First-principles data

wurtzite-derived Mg₂N₃P | DFT-r2SCAN | total magnetic moment per atom 0.0 μ_B/atom
lithium manganese oxide LiMn₃O₄ (space group I4̄2m, tetragonal) | r²SCAN+U | ρ_calc 4.29 g/cm^3 | energy above the lowest-energy combination of other phases 123 meV atom⁻¹